Calculated properties

an interstitial O at the 180° domain wall on (100) in polar orthorhombic (Pca21) HfO2, with the tetragonal pattern reversed and the polar layers in register, charge -2, defect at (0, 0, 0.5) of the non-polar parent's cell, one defect per 51 Å² of wall, wall moving with oxygen crossing the cation plane by r2SCAN+rVV10 (remark: not checked against measurements) => barrier for the same area of wall without the defect 0.097 eV